Calculated properties

Task: estimate the GW (G0W0@PBE) result for CsKSe in F-43m.
Answer: calculated band gap Eg 3.32 eV

Task: estimate the PBEsol result for NaYC2O6 in C2 (+1.6% uniaxial strain along [100], other dimensions held).
Answer: calculated band gap Eg 4.58 eV